Computed values

Within SevenNet-l3i5 (machine-learned potential), orthorhombic Ca2PdPtN2 (Pmmm) is found to have an incompressibility of 86 GPa.